Calculated properties

zinc thioaluminate (Fd-3m, No. 227)
functional: a fit to the RPA's screening (on r2SCAN's bands)
screening parameter: 1.30 Å⁻¹

PbO2 (P-3m1)
functional: a fit to the RPA's screening (on r2SCAN's bands)
screening parameter: 1.33 Å⁻¹